DFT results

Crystal, Space group, Theory, Energy to give off solid Mg by the RPA [eV per Mg atom]
Mg6Ge2Si, "Immm, #71", the RPA on a reaction (on r2SCAN's orbitals), 0.32